Calculated properties

| Crystal | Symmetry | System | Theory | Result |
|---|---|---|---|---|
| Ta3NbS8 | P-3m1 | sheet, 3 layers | r2SCAN+D3(BJ) | average nearest-neighbour interatomic distance 2.465 Å; thickness between the outermost atoms 14.95 Å; average spacing between neighboring layers 5.951 Å |
| Hf2ZrCN | R3m | (11-20) surface, 4.9 Å film | DFT (r2SCAN) | average nearest-neighbour interatomic distance 2.113 Å; slab thickness between the outermost nuclei 3.265 Å; minimum distance between any two atoms 1.990 Å |
| NiTiSi2 | Pmmn | (100)-oriented surface, 9.6 Å film | DFT (PBEsol) | average nearest-neighbour interatomic distance 2.337 Å; slab thickness between the outermost nuclei 8.037 Å; minimum distance between any two atoms 2.245 Å |
| Li3N | P6/mmm | (10-10) surface, 9.4 Å film | DFT (PBEsol) | average nearest-neighbour interatomic distance 2.005 Å; slab thickness between the outermost nuclei 8.362 Å; minimum distance between any two atoms 1.925 Å |